{"formula": "Pb2S3", "sg": "R-3m, no. 166", "xc": "r²SCAN, from the optical spectrum", "plasma frequency of the conduction electrons [eV]": 3.67}
{"formula": "Hf2N7Sc5", "sg": "Immm, no. 71", "xc": "PBEsol", "bulk modulus B [GPa]": 234}
{"formula": "Be2Se3Zn", "sg": "P3m1, no. 156", "xc": "r²SCAN+rVV10", "total magnetic moment per atom [μ_B/atom]": 0.0}
{"formula": "Al4O12Si3", "sg": "C2/m, no. 12", "xc": "r²SCAN", "G [GPa]": 138, "Young's modulus [GPa]": 347}
{"formula": "O7Pt2Sm2 pyrochlore", "xc": "HSE06", "V/N [Å³ per atom]": 12}
{"formula": "Ba5O15Sn6", "sg": "P-3m1, no. 164", "xc": "r²SCAN+rVV10", "calculated band gap [eV]": 2.0}
{"formula": "La2N2Ni", "sg": "I4/mmm, no. 139", "case": "(110) slab, NM calculation", "xc": "r²SCAN", "surface formation energy [J/m²]": 0.9}
{"formula": "zinc tin nitride", "sg": "P-4m2, no. 115", "xc": "r²SCAN+rVV10", "V/N [Å³ per atom]": 13}
{"formula": "Ba3Bi2O", "sg": "Cmcm, no. 63", "case": "(131) slab", "xc": "r²SCAN+rVV10", "WF [eV]": 2.6}
{"formula": "B4Mn3W", "sg": "Pm, no. 6", "xc": "r²SCAN", "bulk modulus B [GPa]": 255}
{"formula": "ScTi2B2N2", "sg": "P-3m1", "xc": "r²SCAN", "total magnetic moment per atom [μ_B/atom]": 0.0}
{"formula": "thallium bismuth ditelluride", "sg": "R-3m, no. 166", "xc": "HSE06", "calculated lowest direct bandgap [eV]": 0.67}
{"formula": "Mg3N5Ta2", "sg": "C2/m, no. 12", "xc": "r²SCAN", "total magnetic moment per atom [μ_B/atom]": 0.0}
{"formula": "Rh2W", "sg": "Pnma, no. 62", "xc": "r²SCAN", "V/N [Å³ per atom]": 14}
{"formula": "Al2O9Ti3", "sg": "C2/c, no. 15", "xc": "r²SCAN", "formation energy from the elements [eV per atom]": -3.3}
{"formula": "Ga3InSb4", "sg": "P-43m, no. 215", "xc": "r²SCAN+rVV10", "calculated lowest direct bandgap [eV]": 0.19, "experiment": "Ga0.75In0.25Sb (alloy, F-43m): band gap 0.5 eV (polycrystal, 300 K, electrical and optical)"}
{"formula": "TlNi3ScHf3Te8", "sg": "P3m1", "xc": "HSE06+D3", "remark": "without scattering by electrons", "direction-averaged LTC in the isotopically pure limit at 300 K (phonon BTE at the HSE06 level) [W m-1 K-1]": 3.30}
{"formula": "4H-SiC", "sg": "P63mc", "xc": "a model fitted to full electron-phonon transport (PBEsol, on bands fitted to HSE06's)", "maximum n-type power factor (direction-averaged, from a model fitted to full matrix elements) [μW/(cm K²)]": 83}
{"formula": "thorium tetraboride", "sg": "P4/mbm, no. 127", "case": "spin-orbit: if heavy", "xc": "the Boltzmann equation for a metal (on r²SCAN's electron-phonon coupling, with PBEsol's spin-orbit correction)", "r2SCAN electron-phonon resistivity at 300 K, SOC-corrected where applicable [μΩ·cm]": 10.17, "lowest principal value of ρ_e-ph at 300 K from r2SCAN with any correction for spin-orbit interaction [μΩ·cm]": 6.55, "ratio of worst-direction to best-direction resistivity in r2SCAN, after any SOC correction": 2.15, "r2SCAN electron mean free path at 300 K, including any spin-orbit correction [nm]": 15.7, "Drude momentum relaxation time of electrons at 300 K in r2SCAN, with any spin-orbit coupling correction included [fs]": 20.3, "ρ(300 K) for 8 nm × 8 nm wire (r2SCAN, SOC-corrected where applicable) [μΩ·cm]": 15.0}
{"formula": "Ba2ZrTiO6", "sg": "Fm-3m", "xc": "r²SCAN", "crystallographic density D_x [g/cm³]": 6.16, "cohesive energy of the solid [eV per atom]": 6.65}
{"formula": "half-Heusler NiPbTi", "xc": "HSE06", "calculated band gap [eV]": 0.4}
{"formula": "Li2InAl", "sg": "R-3m", "case": "(01-18) surface", "xc": "r²SCAN", "WF [eV]": 3.9}
{"formula": "Ag2BeO4Si", "sg": "I-4, no. 82", "xc": "HSE06 with spin-orbit coupling where it matters", "electron band mass [m_e]": 0.43}
{"formula": "Cs2GeHg", "sg": "Cmcm, no. 63", "case": "(100) slab", "xc": "r²SCAN", "surface formation energy [J/m²]": 0.2}
{"formula": "Bi14O26Se2Te5", "sg": "Fmm2, no. 42", "case": "(100) slab", "xc": "r²SCAN+rVV10", "ionization potential (IP) [eV]": 4.2}
{"formula": "HgMg4S5", "sg": "R3m, no. 160", "case": "(11-20) slab", "xc": "r²SCAN", "ionization potential (IP) [eV]": 6.0}
{"formula": "ZnNb4S8", "sg": "F-43m", "case": "start: r²SCAN, carriers: electrons", "xc": "G0W0@r²SCAN, with spin-orbit coupling where it matters, at 300 K", "G0W0 electron density-of-states effective mass [m_e]": 2.37}
{"formula": "SbScSe", "sg": "P4/nmm, no. 129", "case": "(102) slab", "xc": "r²SCAN", "surface formation energy [J/m²]": 0.4}
{"formula": "Sc2TcNi", "sg": "P4/mmm", "case": "(110) surface", "xc": "r²SCAN", "surface formation energy [J/m²]": 1.8}
{"formula": "Li6O30Sb5Ta5Zn2", "sg": "P1, no. 1", "xc": "r²SCAN", "formation energy from the elements [eV per atom]": -2.3}
{"formula": "CdAs2", "sg": "P41212", "case": "temperature: 300, bands: hse06, carriers: holes, doping: 19", "xc": "perturbation theory (r²SCAN)", "optical dielectric constant (AMSET input)": 10.7}
{"formula": "Ge4SSe3", "sg": "P-1, no. 2", "case": "(1-12) slab", "xc": "r²SCAN+rVV10", "surface formation energy [J/m²]": 0.3}